Computed values

BaMg2P2 (I4/mmm)
functional: PET-OMAD-S (machine-learned potential)
bulk modulus: 46 GPa

Sr8BaLaZn2 (I4/mmm)
functional: MACE-MPA-0 (machine-learned potential)
bulk modulus: 18 GPa

tetragonal HfPtPdAg (I-4m2, no. 119)
functional: PET-OMAD-S (machine-learned potential)
bulk modulus: 183 GPa

orthorhombic CuGaSTe (I2₁2₁2₁, no. 24)
functional: DFT-PBEsol
bulk modulus: 68 GPa

trigonal Ta₄W₂Mo₃ (P-3m1, no. 164)
functional: PET-MAD-S 1.6 (machine-learned potential)
bulk modulus: 178 GPa

trigonal MgLaAu₂Zn₂ (P-3m1, no. 164)
functional: DFT-HSE06
bulk modulus: 78 GPa

orthorhombic Pt₂IrZn (Cmmm, no. 65)
functional: DFT-PBEsol
bulk modulus: 270 GPa

hexagonal SrPtZn (P6₃/mmc, no. 194)
functional: DFT-PBEsol
bulk modulus: 66 GPa

Hg3STe2 (P63mc)
functional: Stillinger-Weber (force field)
bulk modulus: 49 GPa

trigonal La₃YS₆ (P3m1, no. 156)
functional: MACE-MPA-0 (machine-learned potential)
bulk modulus: 60 GPa

tetragonal Zr₃TaV₄Ge₄ (I4mm, no. 107)
functional: PET-MAD-S 1.6 (machine-learned potential)
bulk modulus: 148 GPa

Zr3CuZn2 (P4/mmm)
functional: MACE-MPA-0 (machine-learned potential)
bulk modulus: 103 GPa

tetragonal Cd₄SSe₂Te (I-42m, no. 121)
functional: DFT-PBEsol
bulk modulus: 51 GPa

tetragonal LaScS₂ (P4/mmm, no. 123)
functional: HISS
bulk modulus: 94 GPa

tetragonal AgCu₂PTe₄ (I-42m, no. 121)
functional: PET-MAD-S 1.6 (machine-learned potential)
bulk modulus: 52 GPa

tetragonal Mg₂ZrLi (P4/mmm, no. 123)
functional: DFT-PBEsol
bulk modulus: 38 GPa

cubic TiNbTa₄ (F-43m, no. 216)
functional: MACE-MPA-0 (machine-learned potential)
bulk modulus: 173 GPa

trigonal TaMoSi₄C₆ (P3m1, no. 156)
functional: DFT-PBEsol
bulk modulus: 219 GPa

monoclinic Ta₃W₅N₈ (C2/m, no. 12)
functional: DFT-PBEsol
bulk modulus: 390 GPa

monoclinic Sr₄Pt (P2/m, no. 10)
functional: PET-OMat-S (machine-learned potential)
bulk modulus: 14 GPa

LiHg2GaTe4 (I-42m)
functional: DFT-PBEsol
bulk modulus: 34 GPa

SrHgIn2Ge (I4mm)
functional: PET-MAD-S 1.6 (machine-learned potential)
bulk modulus: 45 GPa

NaLaTi2O6 (R3)
functional: DFT-r2SCAN
bulk modulus: 153 GPa

rhombohedral In₂B₂P₃Sb (R3m, no. 160)
functional: PET-OMAD-S (machine-learned potential)
bulk modulus: 81 GPa